Calculated properties

[r2SCAN] FeNi2Pt (space group Cmcm), (110) surface: work function Φ = 4.6 eV